{"formula": "BeCd3SeTe3", "sg": "Cm, monoclinic", "xc": "PET-OMAD-S (machine-learned potential)", "θD^el [K]": 172.9}
{"formula": "copper silver titanium telluride Cu2Ag2TiTe4", "sg": "C2, monoclinic", "xc": "PBEsol", "V/N [A^3/atom]": 25}
{"formula": "PbTi3O7", "sg": "P21/m", "case": "Au substituting for Pb, 1 in 4", "xc": "r2SCAN+rVV10", "total spin moment ms of the cell [Bohr magnetons]": 1, "largest single-site spin moment (m_max) [Bohr magnetons]": 0.514}
{"formula": "Zr4V2C3N3", "sg": "P3m1", "case": "neutral N vacancy (next to 6 V), 36-atom cell", "xc": "AM05", "density of states N(E) averaged over approximately EF ± 0.4 eV [states/eV per atom]": 0.453, "electron spin polarization in an energy window around EF [%]": 16.01, "total spin moment ms of the cell [Bohr magnetons]": 2.814, "largest single-site spin moment (m_max) [Bohr magnetons]": 0.785}
{"formula": "magnesium manganese nitride Mg3MnN3", "sg": "Cmcm, orthorhombic", "case": "C dopant on a N site (CN) (6-fold site), 1 of 12 replaced", "xc": "r2SCAN", "total spin moment ms of the cell [Bohr magnetons]": 1, "largest single-site spin moment (m_max) [Bohr magnetons]": 1.715}
{"formula": "Rb2Te5", "sg": "C2/m", "case": "(110) surface, 6.7 Å film", "xc": "PBEsol", "EA [eV]": 2.8}
{"formula": "lanthanum bismuth nitride La7Bi3N2", "sg": "I4/mmm, tetragonal", "xc": "r2SCAN", "density of states N(E) averaged over approximately EF ± 0.4 eV [states/eV per atom]": 0.758}
{"formula": "Co-Pt-Ni compound CoPt2Ni3", "sg": "Cm, monoclinic", "case": "(0 1 0)-oriented surface, slab thickness = 7.9 Å", "xc": "HISS", "calculated band gap [eV]": 0.0}
{"formula": "cadmium tin selenide Cd4SnSe5", "sg": "C2/m, monoclinic", "case": "neutral vacant Cd site (VCd) (site 1 of 2), vs. pure elements, 30 atoms/cell", "xc": "MS-PBEl", "remark": "doubtful: it includes the strain energy of another functional's geometry", "ΔEf [eV]": 1.0}
{"formula": "Co2ZrSi2", "sg": "I4/mmm", "case": "Pd substituting for Co, 1 in 10", "xc": "vdW-DF2", "density of states N(E) averaged over approximately EF ± 0.4 eV [states/eV per atom]": 0.590}
{"formula": "Ti3TaC3", "sg": "Cmcm", "xc": "rev-vdW-DF2", "density of states N(E) averaged over approximately EF ± 0.4 eV [states/eV per atom]": 0.373}
{"formula": "magnesium aluminum hafnium oxide MgAl2HfO6", "sg": "R3, rhombohedral", "xc": "PBEsol", "electron band mass [m_0]": 0.62}
{"formula": "Fe-Co-Ni compound FeCoNi3", "sg": "Cmcm, orthorhombic", "case": "(0 0 1)-oriented surface, slab thickness = 3.5 Å", "xc": "r2SCAN", "average nearest-neighbor distance [Å]": 2.381, "z_max − z_min of the slab's atomic positions [Å]": 1.869, "shortest interatomic distance [Å]": 2.372}
{"formula": "Co-Pd-Ni compound Co7Pd4Ni5", "sg": "Pmm2, orthorhombic", "case": "Fe dopant on a Ni site (FeNi) (next to 2 Co, 8 Ni and 2 Pd), Fe doping level: 20%", "xc": "r2SCAN", "density of states N(E) averaged over approximately EF ± 0.4 eV [states/eV per atom]": 0.879, "electron spin polarization in an energy window around EF [%]": -69.21, "total spin moment ms of the cell [Bohr magnetons]": 20.59, "largest single-site spin moment (m_max) [Bohr magnetons]": 3.090}
{"formula": "sodium niobium selenide Na3NbSe4", "sg": "I-43m, cubic", "case": "(0 0 1)-oriented surface, slab thickness = 18.4 Å", "xc": "TASK", "EA [eV]": 4.0}
{"formula": "Bi2Sb4S2Te7", "sg": "P3m1", "case": "neutral S vacancy (3-fold site), 45-atom cell", "xc": "r2SCAN+D3(BJ)", "mean radial shift ⟨Δr⟩ of the defect's first neighbours (negative if inward) [Å]": -0.016, "largest displacement of a host atom [Å]": 0.236}